Simulation summary

At the HSE06 level, Ga on Al's site in α-Al2O3 [R-3c] (charge +1, spin 1/2, about C1 symmetry, nucleus: Al with 6 O at 1.83 to 2.03 Å, 2.03 Å from the atom with the most spin) (remark: the isotropic part lacks core polarization) shows a ²⁷Al Fermi contact coupling A_iso of -7.91 MHz and a ²⁷Al dipolar hyperfine coupling b (A∥ = a_iso + 2b) of 0.72 MHz.